DFT results

formula & symmetry & system & functional & remark & result & experimental value \\
\hline
(100)-oriented ordered In$_{0.4}$Ga$_{0.6}$P surface & Imm2 & 6.0 Å film & DFT (PBE) & - & electron affinity 4.7 eV & - \\
CdS$_2$Se$_2$Zn$_3$ & P3m1 & In substitutional on Zn (site 1 of 3), 16.7% In & rSCAN & doubtful: the moment doesn't fit the electron count, so bands are partly filled on this k-mesh & net spin moment of the cell 0.755 μB; largest spin moment on one atom 0.180 μB & - \\
AlCu & - & thin (110)-oriented layer, about 8 Å thick, with Ir for the outermost Al & DFT (PBE) & - & density of states within about 0.2 eV of the Fermi level 0.494 states/eV per atom & - \\
ordered In$_{0.5}$Ga$_{0.5}$Se & - & 2D sheet & DFT (PBEsol) & doubtful & electron affinity 4.7 eV & - \\
double perovskite AgCl$_6$K$_2$Sb & - & - & DFT (PBE) & - & highest zone-centre vibration of the computed cell 266.9 cm⁻¹ & - \\
Si3Ge2Sn & P3m1 & B substituting for Si (next to 3 Si and 1 Sn), 1 in 12 & DFT (PBEsol) & doubtful & substitution energy 0.7 eV & - \\
ordered Hf$_{0.5}$Ti$_{0.5}$Si$_2$ & Amm2 & - & SevenNet-l3i5 (machine-learned potential) & - & bulk modulus 149 GPa & - \\
Cd$_6$SeTe$_5$ & P31m & - & DFT (PBE) & - & energy of formation -0.5 eV/atom & - \\
H$_4$Li$_2$Pd & I4/mmm & - & hybrid DFT (HSE06) & - & calculated widest gap near the Fermi level 2.433 eV; calculated gap between filled and empty levels 2.433 eV & - \\
Ni & I4/mmm & - & vdW-DF-C09 & - & net moment 0.6 μB/atom & Ni (Fm-3m): saturation moment per atom = 0.604 μB (extrapolated to 0 K) \\
BN & P$\bar{6}$m2 & 2D sheet, 3 layers & DFT (PBEsol) & - & ionization energy 5.8 eV & - \\
BeHg3Zn2S6 & Cm & I substituting for S (site 5 of 6), 8.33% I & DFT-LDA & - & calculated widest gap near the Fermi level 0.267 eV; calculated gap between filled and empty levels 0.000 eV & - \\
Ti2SO & Imm2 & - & DFT (PBEsol) & - & lattice constant a 2.984 Å; lattice constant b 6.096 Å; lattice constant c 5.327 Å; density 4.928 g/cm³; mean distance to the nearest neighbour 2.234 Å; shortest distance between two atoms 2.194 Å & - \\
Al$_2$N$_4$ScY & R$\bar{3}$m & neutral Sc vacancy, 32-atom cell, from the pure elements & MACE-MPA-0 (machine-learned potential) & - & defect formation energy 6.8 eV & - \\
(11$\bar{2}$0)-oriented AlO$_4$ScZn surface & R3m & 8.0 Å film & rigid-ion Morse (force field) & - & surface energy 1.7 J/m2 & - \\
F$_{10}$NaSb$_3$ & P6$_3$ & neutral F vacancy (site 2 of 4), 28-atom cell & DFT (PBE) & - & largest shift of a host atom 0.229 Å & - \\